Calculations on Li_Zn in IGZO (InGaZnO4) in P2/m, No. 10 (Ga and Zn ordered in rows, charge 0, spin 1/2, about C1 symmetry, nucleus: Ga with 5 O at 1.87 to 2.12 Å, 1.91 Å from the atom with the most spin) with HSE06 (remark: the sign means little, as η is near 1) yield an e²qQ/h for ⁶⁹Ga of -12.7 MHz and an asymmetry parameter η of 0.96. Calculations on Sb on N's site in wurtzite GaN in P63mc (charge +1, spin 1/2, about C1 symmetry, nucleus: Ga with 3 N at 1.93 Å and 1 Sb at 2.40 Å, 2.4 Å from the atom with the most spin) with HSE06 yield an e²qQ/h for ⁶⁹Ga of 19.6 MHz, an asymmetry parameter η of 0.06, an atomic spin population (Voronoi partitioning) of -0.002 electrons, a PAW-sphere s spin population of the atom of -0.002 electrons, a PAW-sphere p spin population of the atom of -0.006 electrons and a Nd↑ − Nd↓ in the atom's PAW sphere of 0.002 electrons. Calculations on Cr on Ga's site in beta-Ga2O3 in C2/m (charge +2, spin 1/2, on the Ga site with 4 O at a mean 1.84 Å, about Cs symmetry, nucleus: Ga with 4 O at 1.82 to 1.92 Å, 3.06 Å from the atom with the most spin, mean of 2 alike) with PBEsol on HSE06 geometries yield an e²qQ/h for ⁶⁹Ga of 34.9 MHz and an atomic spin population (Voronoi partitioning) of 0.007 electrons.